r2SCAN+rVV10 gives CuCs3Si2Te2S4 (C2/c) a bulk modulus K of 17 GPa.